DFT results

compound	space group	system	functional	result
Mn₂Ag₂AsS₆	C2/c, No. 15	-	PBEsol	DOS within ~0.4 eV of EF 0.390 states/eV per atom; spin polarization P close to the Fermi level -51.20 %
Ba₂SrSb₂	P3̄m1, No. 164	-	HSE12	electron effective mass m* 0.38 mₑ
Co₂PtPdNi₄	Pmm2, No. 25	-	PBEsol	magnetic moment per atom 0.9 μ_B/atom
C₁₄H₁₂O₈S₄	P1̄, No. 2	(001) in-plane biaxial strain of +1%	HSE06+D3	calculated band-gap energy 1.8 eV